DFT results

Task: estimate the HSE06 result for a neutral Te vacancy (next to 4 Zn) in HgZn3STe3 (Amm2) (32-atom cell).
Answer: calculated largest energy gap near the Fermi level 0.884 eV and calculated gap between the highest occupied and lowest unoccupied levels 0.884 eV

Task: estimate the PBE0-1/3 result for neutral antisite Sb on the In sublattice (site 1 of 4) in In4GaPSb4 (Cm) (calculated in a cell of 30 atoms).
Answer: calculated largest energy gap near the Fermi level 1.914 eV and calculated gap between the highest occupied and lowest unoccupied levels 1.914 eV

Task: estimate the sX-LDA result for a P atom occupying a S lattice site (site 3 of 3) in CdZn3S3Te (Cm) (1 of 12 replaced).
Answer: calculated largest energy gap near the Fermi level 0.493 eV, calculated gap between the highest occupied and lowest unoccupied levels 0.000 eV, net spin magnetisation per cell 1 Bohr magnetons and maximum local spin moment 0.231 Bohr magnetons

Task: estimate the HSE06 result for a neutral missing S atom (site 2 of 3) in Pb2Cd2S3Te (P1) (calculated in a cell of 32 atoms) (remark: doubtful).
Answer: calculated largest energy gap near the Fermi level 0.554 eV

Q: What does LAK give for N substituting for O (site 2 of 2) in CuAsO4 (C2/c) (12.5% N)?
A: The calculated largest energy gap near the Fermi level is 2.187 eV and the calculated gap between the highest occupied and lowest unoccupied levels is 1.213 eV.

Q: What does HSE06 give for Sb substituting for Mg in MgLaNO (Pca21) (1 in 8)?
A: The calculated largest energy gap near the Fermi level is 1.601 eV, the calculated gap between the highest occupied and lowest unoccupied levels is 0.610 eV, the net spin magnetisation per cell is 1 Bohr magnetons and the maximum local spin moment is 0.068 Bohr magnetons.

In experiments on undoped Cu2ZnSiSe4 (wurtz-stannite, Pmn21), the band gap is 2.2 eV (indirect, E parallel to c, extrapolated to 0 K).
Task: estimate the evGW0@r2SCAN result for an Ag atom occupying a Cu lattice site in wurtzstannite copper zinc silicon selenide (1 of 8 replaced).
Answer: calculated largest energy gap near the Fermi level 1.223 eV and calculated gap between the highest occupied and lowest unoccupied levels 1.223 eV

Task: estimate the LC-ωPBE result for a vanadium atom occupying a Mo lattice site in MoPO4 (Cmcm) (1 of 8 replaced) (remark: not the ground state; doubtful).
Answer: calculated largest energy gap near the Fermi level 7.896 eV

Q: What does MS1 give for CuNO3 (copper(I) nitrate) (R-3c)?
A: The calculated largest energy gap near the Fermi level is 0.356 eV and the calculated gap between the highest occupied and lowest unoccupied levels is 0.356 eV.

Q: What does HSE06 give for an Al atom occupying a Cd lattice site in MgCdHg2Te4 (P-42m) (1 of 4 replaced)?
A: The calculated largest energy gap near the Fermi level is 0.980 eV and the calculated gap between the highest occupied and lowest unoccupied levels is 0.000 eV.

Task: estimate the HSE06 result for SrYCuSe3 (Cmcm).
Answer: calculated largest energy gap near the Fermi level 1.912 eV and calculated gap between the highest occupied and lowest unoccupied levels 1.912 eV

Q: What does revTPSS give for a neutral missing Zn atom in ZnN2O6 (Pa-3) (calculated in a cell of 36 atoms)?
A: The calculated largest energy gap near the Fermi level is 3.481 eV and the calculated gap between the highest occupied and lowest unoccupied levels is 0.000 eV.